{"formula": "a-Se-S-Ge (31 at.% S and 13 at.% Ge, balance Se)", "xc": "r²SCAN with HSE06's shift", "remark": "a learned potential made the glass", "refractive index at a wavelength of 1550 nm": 2.344}
{"formula": "amorphous Ge10Se80Te10", "xc": "r²SCAN with HSE06's shift", "remark": "a learned potential made the glass", "refractive index at a wavelength of 1550 nm": 2.789}